{"formula": "bare Mo(110) vs. a-SiO2 (4.1 OH/nm²)", "case": "initial uptake of HfCl4 after the inhibitor (dimethylamino)trimethylsilane (100 Pa; a layer with a one-molecule gap in each cell wherever it stays), precursor at 10 Pa", "xc": "transition-state theory on r²SCAN+rVV10 (no better than guessing on published processes)", "remark": "this method missed its lab check on sticking probabilities; first steps on ideal surfaces, not a film's selectivity; one patch of a glass that a learned potential made; the slab has a lower form; this approach missed its lab check on selectivity; uptake on Mo(110) may be too high; uptake on SiO2 may be too high", "decadic logarithm of the uptake rate ratio r(Mo(110))/r(SiO2) at 150 °C": 1.5, "decadic logarithm of the uptake rate ratio r(Mo(110))/r(SiO2) at 250 °C": 2.0}